First-principles data

HSE12 run on K₂OsBr₆(001) surface [C2/m], 17.8 Å thick layer finished: ionization energy = 6.31 eV
PBEsol run on Ge₃N₄, (0001) film, about 8 Å thick, with antimony in place of the outermost nitrogen finished: ionization energy = 5.16 eV